HF on non-crystalline Al₂O₃ with 7.2 F per nm², coverage 0.90 per nm², intact by rev-vdW-DF2//r²SCAN+rVV10 (remark: not checked against measurements; one small patch, and a learned potential made the glass; the surface is metastable, as it has a lower form; at best metastable, as a reacted form is lower in r2SCAN+rVV10; a bond of the surface opens) → ΔE_ads (negative means binding) -0.91 eV
HfN [Fm-3m], interstitial F, under 1 bar each of HF and H2, if no compound forms by r²SCAN+rVV10 on rescaled r²SCAN geometries (remark: not checked against measurements) → log10 of the equilibrium concentration of dissolved F in atoms per host atom at 100 °C -42.7, log10 of the equilibrium concentration of dissolved F in atoms per host atom at 400 °C -26.0, log10 of the equilibrium concentration of dissolved F in atoms per host atom at 800 °C -18.2
amorphous InGaZnO₄ cooled from the melt at 3 K/ps, Ga atom (bonded to 4 O; 3.04 Å from the defect) at interstitial H (charge +1; as a hydroxyl; nearest metals Ga at 2.3 Å, Ga at 2.4 Å, In at 2.6 Å, Ga at 3.0 Å and Ga at 3.0 Å) by LAK on r²SCAN geometries (remark: such values missed their lab check; a learned potential made the glass) → nuclear quadrupole coupling constant C_Q of ⁷¹Ga -15.8 MHz
cubic Al₃Sc (scandium trialuminide) [Pm3̄m], Sc vacancy by RPBE + defect scattering theory (remark: not checked against measurements) → dilute-limit defect resistivity per at.% 12.7 μΩ cm per at.%
cubic Cu (copper) [Fm3̄m], exchange of a solute W atom with a neighboring Cu vacancy, 2.53 Å jump with fractional vector 0, 0.5, 0.5 by PBEsol + a wind-force scattering model (remark: the same calculation in r2SCAN missed its lab check) → electron-wind coefficient K = Z*_wind ρ for current along the jump (negative for a push along the electron flow) -951 micro-ohm cm
amorphous In-Ga-Zn-O (In:Ga:Zn = 1:3:2), O atom (bonded to 2 Ga and 1 Zn; 3.84 Å from the defect) at an O vacancy holding two H (charge 0; as two H on metals; the missing O was bonded to 2 In and 1 Ga; nearest metals In at 1.8 Å, Ga at 1.8 Å, In at 2.3 Å, Ga at 3.1 Å and Ga at 3.2 Å) by HSE06 on r²SCAN geometries (remark: such values missed their lab check; a learned potential made the glass) → ¹⁷O quadrupolar coupling constant C_Q 5.60 MHz
the reaction HCOOH* → CHOH* + O* on Ir(111) precovered with 11.6 F per nm², 1.03 nm² cell by harmonic transition-state theory on RPBE//rev-vdW-DF2 (remark: any barrier to entering the layer is left out) → common logarithm of the reaction probability per surface collision from the gas phase at 300 °C, layer blocking not included -16.0
*CH₃N(CH₂)CH₃ → *CH₃N(CH)CH₃ + *H on Al₃Ti(110) (Al-terminated) by optB88-vdW//rev-vdW-DF2 (remark: the same calculation in rev-vdW-DF2 missed its lab check) → activation energy (E_a) relative to the adsorbed reactant state 1.04 eV